We ran ωB97X-D3(BJ) on the product complex of the gas-phase protolysis Mo(CH2CHCH2)Cp(CO)2 + HCOOH → Mo(CH2CHCH2)(HCOO)(CO)2 + CpH (singlet) and found that its distance between the Mo and C atoms whose bond is broken in the reaction is 2.23 Å, its MBO(Mo–C) for the bond broken during the reaction is 2.56, its distance between the H and O atoms whose bond is broken in the reaction is 2.27 Å, its MBO(H–O) for the bond broken during the reaction is 0.00, its Mo–O separation for the bond created by the reaction is 2.19 Å and its Mayer bond order of the Mo–O bond formed in the reaction is 0.53. We ran PBE0-D3(BJ) on gaseous Mo(nPr)F5 and found that its Mo-C bond distance, center to ligand is 2.135 Å, its Mo-F bond distance, center to ligand is 1.837 Å, its central Mo atomic charge from intrinsic atomic orbitals is 2.16 e and its central-atom Mo charge from Bader charge analysis is 2.91 e.